Computed values

1. ScAlO3 [R3c]: PBEsol calculated smallest direct gap 4.868 eV